HSE06 hybrid DFT run on an O vacancy near the interface of amorphous La2O3 on amorphous SiO2, 2.4 Å into the amorphous La2O3 from interface 1, at a site bonded to 3 La (remark: one site in one model; a lower structure may be missing; this method missed its lab check) finished: transition level above valence band of amorphous La2O3 (+2/+1) = 3.20 eV, transition level below conduction band of amorphous La2O3 (+2/+1) = 1.52 eV, transition level above valence band of amorphous SiO2 (+2/+1) = 5.29 eV, transition level below conduction band of amorphous SiO2 (+2/+1) = 2.18 eV